DFT results

crystal & symmetry & system & theory & remark & result & experiment \\
\hline
Ni$_{3}$Al$_{4}$ & C2/m & (001)-oriented surface, 4.6 Å thick layer & PBE & doubtful & DOS within ~0.2 eV of E$_{F}$ 0.595 states/eV per atom & - \\
Ru3AlSi2 & P-3m1 & - & PBEsol & - & mass per unit volume 8.572 g/cm^3; average nearest-neighbor distance 2.506 Å; lattice parameter a 4.129 Å; cell parameter along the c axis 5.069 Å; average distance between Al and its 8 nearest neighbours 2.546 Å; average distance between Si and its 8 nearest neighbours 2.524 Å & - \\
orthorhombic platinum silicide & - & (010)-oriented surface, 5.5 Å thick layer & r²SCAN+SOC & - & DOS within ~0.4 eV of E$_{F}$ 0.420 states/eV per atom & - \\
D019 Ni$_{3}$Sn & - & - & SevenNet-l3i5 (machine-learned potential) & - & heat of formation -0.21 eV/atom & formation enthalpy = -97.3 kJ/mol, or -0.252 eV/atom (298 K) \\
ordered MnSi$_{0.5}$Ge$_{0.5}$ & P2$_{1}$ & (100)-oriented surface, 9.1 Å thick layer & PBEsol & - & magnetic moment per atom 0.80 μB/atom & - \\
MoSe2 & - & sheet & HSE06 & - & valence band maximum below the vacuum level 5.72 eV & - \\
ordered Mg$_{0.5}$Cd$_{0.5}$S & P4/mmm & - & PBE & - & volume 19.5 Å³/atom & - \\
Rh$_{3}$Pb$_{2}$Se$_{2}$ & R$\bar{3}$m & substitutional manganese impurity at the lead site (Mn$_\text{Pb}$) (6-fold site), substituted fraction x = 1/8 & LDA & - & DOS within ~0.4 eV of E$_{F}$ 0.450 states/eV per atom; spin polarization ratio near the Fermi energy 2.02 %; total magnetic moment per cell 4.964 μ_B; largest single-site spin moment (m$_{max}$) 4.544 μ_B & - \\